DFT results

uncovered (111) face of rhodium, surface Rh atom (bonded to 9 Rh, and to P and Cl of the adsorbate; 0.2 Å above the adsorbate-free surface's top heavy atom) beside reacted PCl3 (split into P (on Rh) and 3 × Cl (on Rh)), adsorbed at a surface density of 1.01 × 10¹⁴ per cm²; PBEsol ΔSCF on r2SCAN+rVV10 geometries (remark: its lab check passed, but had no case like this; other products may be lower); binding energy E_b of the rhodium 3d5/2 level with respect to the Fermi energy after calibration to one experimental line: 306.97 eV; Rh 3d5/2 binding energy shift relative to the substrate peak: -0.25 eV